First-principles data

NaHSe (Cc) | GGA-PBEsol | average of the 12 shortest interatomic distances from the Na site: 3.343 Å
Y4As3Bi (Cmmm) | r²SCAN | formation enthalpy: -1.6 eV per atom